First-principles data

With r2SCAN, we obtain for interstitial C near the interface of SiO2 on 4H-SiC(1-100) (0.9 Å into the 4H-SiC from interface 1, bonded to 3 C at charge +2, bonded to 3 C + 1 Si at charge -4) (remark: one site in one model; includes a wider rearrangement of the stack; the defect moves or rebonds away from this site; not converged with the cell's size; an unsure charge correction; the same calculation in HSE06 missed its lab check) a transition level above valence band of 4H-SiC (0/-2) of 1.70 eV and a transition level above valence band of 4H-SiC (-2/-3) of 2.28 eV.